Simulation summary

| Formula | Symmetry | Functional | Remark | Sr2PtCd3Ga4–Sr2PtCd3Al4 mixing energy (P-4m2 endmembers as reference) [meV atom⁻¹] |
|---|---|---|---|---|
| Sr4Pt2Cd6Al7Ga | I-42m | HSE | - | -1.475 |
| Sr4Pt2Cd6AlGa7 | I-42m | MS1 | doubtful: it includes the strain energy of another functional's geometry | 5.021 |